Calculated properties

CsYO$_2$ (R$\bar{3}$m, rhombohedral) by HSE => calculated minimum direct band gap 4.18 eV